First-principles data

## CdHgZn2Se4 (#156)
PBEsol results
K0: 56 GPa

## Al6As5Sb (#156), (0001) biaxial strain, ε = -3%
r2SCAN results
remark: without LO-TO splitting
highest phonon wavenumber at q = 0 (without LO–TO splitting): 408 cm^-1

## SrBaAsCl (#160)
PBEsol results
remark: doubtful
ε∞ (isotropic average): 6.202
average lattice thermal conductivity at 300 K: 1.137 W m⁻¹ K⁻¹
phonon thermal conductivity perpendicular to the c-axis at 300 K: 1.372 W m⁻¹ K⁻¹
phonon thermal conductivity along the c-axis at 300 K: 0.666 W m⁻¹ K⁻¹
lattice thermal conductivity (κxx + κyy + κzz)/3 at 300 K with one isotope per element: 1.139 W m⁻¹ K⁻¹
static refractive index n(0) averaged over directions: 2.490

## AcZn2PN4 (#121), under biaxial strain of +2.25% in the (100) plane, other dimensions fixed
TASK results
calculated smallest direct gap: 2.688 eV

## Tl3VO4 (thallium(I) orthovanadate) (#44), -1.5% strain applied along the [100] axis
evGW@r2SCAN results
calculated smallest direct gap: 4.378 eV

## ZrNbMo2N4 (#25)
HSE06 results
remark: doubtful: it includes the strain energy of another functional's geometry
formation energy: -0.91 eV/atom

## Li2GaAlO4 (#82)
r2SCAN results
calculated energy gap: 4.87 eV

## Cd5HgTe6 (#157)
r2SCAN results
mass per unit volume: 5.987 g/cm^3
mean nearest-neighbor separation: 2.839 Å
lattice parameter along the a axis: 8.024 Å
length of lattice vector c: 7.601 Å
average distance between Cd and its 4 nearest neighbours: 2.840 Å
average distance between Hg and its 4 nearest neighbours: 2.849 Å

## Bi3SbS3Te3 (#6), -2.4% strain applied along the [010] axis
TASK results
calculated energy gap: 1.09 eV

## La4PAsSb2 (#10), -0.5% strain applied along the [001] axis
r2SCAN results
first-shell As bond distance (max.): 3.113 Å
⟨ε⊥⟩: 0.147 %

## CuBi2F8 (C2/m)
HSE06 results
largest single-site spin moment (m_max): 0.851 μ_B

## Fe9Ge (C2/m), at 10 GPa
HSE06 results
calculated energy gap: 0.00 eV

## Cd2ZnS3 (#36)
PBEsol results
V/N: 22.7 Å³/atom

## wurtzite cadmium sulphide, +1% strain applied along the [0001] axis
HLE16 results
calculated energy gap: 2.60 eV
expt.: unstrained CdS (P63mc): band gap 2.42 eV (bulk)

## HfTe2Se (#11)
HSE06+D3(BJ) results
density of states within about 0.4 eV of the Fermi energy: 0.173 states/eV per atom
excess enthalpy over a mechanical mixture of P21/m HfSe3 and P21/m HfTe3: -7.949 meV per atom

## Cs2SrF4 (#139), at a pressure of 4 GPa
PET-MAD-S 1.6 (machine-learned potential) results
remark: without LO-TO splitting
highest phonon wavenumber at q = 0 (without LO–TO splitting): 448 cm^-1